DFT results

| formula | space group | case | theory | result |
|---|---|---|---|---|
| BiF3 | P63/mmc | at 2.5 GPa | DFT-PBEsol | median energy of optical transitions 7.596 eV |
| Na2BeGeP2 | P3m1 | on the lattice of Na2BeGeAs2 | DFT-PBEsol | median energy of optical transitions 3.278 eV |
| AlBiO3 | C2/m | +2% biaxial strain in the (001) plane, other dimensions held | DFT-PBEsol | median energy of optical transitions 6.120 eV; strain energy per atom 7.265 meV atom⁻¹; mean in-plane stress (negative in compression) 4.997 GPa |
| InAl2GaAs2Sb2 | Cm | - | SCAN+rVV10 | median energy of optical transitions 3.761 eV |